First-principles data

GGA-PBE predicts that calcium carbonate (CaCO3) (space group Pnma) (remark: doubtful) has a hole mass (harmonic mean over directions) of 2.868 m_e.